First-principles data

| compound | symmetry | case | method | result |
|---|---|---|---|---|
| tetragonal FePt2 | I4/mmm, No. 139 | (101) surface plane, 13.2 Å film | r2SCAN | surface energy 2.06 J/m2 |
| tetragonal Pd5Zn | P4/mmm, No. 123 | - | r2SCAN | volume 14.7 Å³/atom |
| trigonal Ni2AgAl3 | P3m1, No. 156 | (11-20) surface plane, 6.9 Å film | PBEsol | surface energy 1.49 J/m2 |
| hexagonal RuRh3 | P6_3/mmc, No. 194 | (10-10) surface plane, 9.3 Å film | r2SCAN+rVV10 | theoretical band gap 0.00 eV |